First-principles data

one hydrogen atom at an oxygen vacancy site in a-InGaZnO4 (cooling rate of 3 K/ps), site average
functional: HSE06
remark: a learned potential made the glass; not checked against measurements; in r2SCAN it would probably ionise first at some sites
min. hopping barrier (single hop), H moving among metals, charge state +1: 1.73 eV
lowest single-hop barrier from metal-bound H to hydroxyl, charge state +1: 1.35 eV